First-principles data

A sheet of GaCl3 was studied in DFT (PBEsol), where its average in-plane Young's modulus of the sheet equals 30.28 N/m.